CuAlPt2W2 [P2_1/m, no. 11] (2/2 superlattice) was studied in DFT (PBEsol), where its V/N equals 14.5 A^3/atom.
NiPtPdTa [P4/nmm, no. 129] (1/1 superlattice) was studied in r2SCAN meta-GGA, where its spectral reflectance at 589 nm equals 55.35 %, its optical constant n at 589 nm equals 5.135, its extinction coefficient k at 589 nm equals 2.891, its optical constant n at 193 nm equals 1.344 and its extinction coefficient k at 193 nm equals 2.219.
A sheet of Sc2Se3 was studied in HSE06+D3, where its cell parameter a equals 3.860 Å, its mean distance to the closest neighbouring atom equals 2.648 Å and its vertical height h between the lowest and highest atoms equals 6.228 Å.
Within DFT (PBEsol), ordered Ta0.5Nb0.5RuCoPt [Pmmm, no. 47] (1/1 superlattice) is found to have a DOS near E_F (about ±0.4 eV) of 0.785 states/eV per atom.
Within r2SCAN meta-GGA, Ca3Sr3SeTeS4 [P1, no. 1] (1/1 superlattice) (remark: doubtful) is found to have an effective mass of electrons of 0.41 mₑ.
Within DFT (PBEsol), PtPdZrSiGe [C222, no. 21] (1/1 superlattice) is found to have a formation enthalpy of -0.75 eV/atom.
Within HSE06 hybrid DFT, GaHg2CuSe4 [I-42m, no. 121] is found to have a theoretical VBM–CBM gap of 0.46 eV.
CoFeBaP2 [I-4m2, no. 119] was studied in SOGGA, where its V/N equals 16.9 A^3/atom.
Within HSE06 hybrid DFT, Ni2TeSe3S3 [P-31m, no. 162] (2/2 superlattice) (remark: doubtful: it includes the strain energy of another functional's geometry) is found to have a formation enthalpy of 0.01 eV/atom.
Within r2SCAN+SOC, ordered Mn2FeAl0.5Ga0.5 [Pmmm, no. 47] (1/1 superlattice) is found to have a DOS near E_F (about ±0.4 eV) of 0.641 states/eV per atom, a maximum spin magnetic moment on a single atom of 2.797 Bohr magnetons and a largest absolute orbital contribution to an atom's magnetic moment of 0.028 Bohr magnetons.
Within HSE06 hybrid DFT, NaLiCa2Cl6 [R3] (2 + 2 superlattice) is found to have a theoretical VBM–CBM gap of 6.99 eV.
Within r2SCAN meta-GGA, A15 vanadium-gallium [Pm-3n, no. 223] is found to have a formation enthalpy of -0.23 eV/atom.
SnRh5 [Cmmm, no. 65] was studied in r2SCAN meta-GGA, where its DOS near E_F (about ±0.4 eV) equals 1.136 states/eV per atom.
Cu4Ge2TeSSe4 [Cm] (2 + 2 superlattice) was studied in rSCAN, where its formation enthalpy equals -0.26 eV/atom.
ThPbS3 [P21/m] was studied in MACE-MPA-0+D3(BJ) (machine-learned potential), where its V/N equals 24.8 A^3/atom.
Within r2SCAN+rVV10, PtNiNb [Pmmm, no. 47] (1/1 superlattice) is found to have a theoretical VBM–CBM gap of 0.00 eV.
TiAl3-type Pd3V was studied in BEEF-vdW, where its DOS near E_F (about ±0.4 eV) equals 0.930 states/eV per atom, its spin polarisation near the Fermi level equals 30.43 % and its maximum spin magnetic moment on a single atom equals 0.692 Bohr magnetons.
Within PET-OMat-S (machine-learned potential), ZnPt2Ni [P4/mmm, no. 123] is found to have a bulk modulus K of 194 GPa.
Within rMS-RPBEl, a two-dimensional crystal of GaNi3Te2 (2L, parallel orientation, Te eclipsing Te) is found to have a workfunction of 4.16 eV.
Pt2CaSb2 [P4/nmm, no. 129] was studied in DFT-LDA, where its theoretical VBM–CBM gap equals 0.00 eV.
Ba2Sr2SbBiO [I4mm, no. 107] (1/1 superlattice) was studied in MACE-MPA-0 (machine-learned potential), where its bulk modulus K equals 32 GPa.
Sc3PS2 [Immm, no. 71] was studied in BEEF-vdW, where its DOS near E_F (about ±0.4 eV) equals 0.457 states/eV per atom.
AgCo3TaNb [R3m, no. 160] was studied in BLYP, where its DOS near E_F (about ±0.4 eV) equals 1.469 states/eV per atom.
Within DFT (PBEsol), In2Mg4Rh3Pt3 [Pmma, no. 51] (2/2 superlattice) is found to have a formation enthalpy of -0.58 eV/atom.
Within HSE06+D3(BJ), tetragonal bismuthyl bromide [P4/nmm, no. 129] is found to have a theoretical VBM–CBM gap of 3.06 eV. As measured, BiOBr (P4/nmm) has a band gap of 2.75 eV (indirect).
Within EV93, SnMgSe2 [P4/mmm, no. 123] (1/1 superlattice) is found to have a theoretical VBM–CBM gap of 0.00 eV.
Within r2SCAN meta-GGA, Fe2RbSe2 [I4/mmm] (remark: doubtful: it includes the strain energy of another functional's geometry) is found to have a formation enthalpy of -0.62 eV/atom.
Within SevenNet-0+D3(BJ) (machine-learned potential), WMoP2Br2 [P3m1] (remark: doubtful: it relaxed to a cell whose proportions differ from the given one's by over 8%) is found to have a V/N of 20.1 A^3/atom.
Within GW (G0W0@r2SCAN), AgCuO3 [C2, no. 5] (1/1 superlattice) is found to have a theoretical VBM–CBM gap of 0.96 eV.
Within DFT (PBEsol), AlSb (aluminium antimonide) [P6_3/mmc, no. 194] is found to have a formation enthalpy of 0.01 eV/atom. When AlSb (F-43m) is measured, the formation enthalpy is -50.2 kJ/mol.
ordered Hf1.5Ti1.5Au [Pmmm, no. 47] (1/1 superlattice) was studied in PET-OMat-S (machine-learned potential), where its formation enthalpy equals -0.25 eV/atom.
Within r2SCAN meta-GGA, Ba2SbSnP [P21/m] (remark: doubtful: the gap is so narrow that the bands may be crossed or inverted) is found to have a theoretical VBM–CBM gap of 0.07 eV.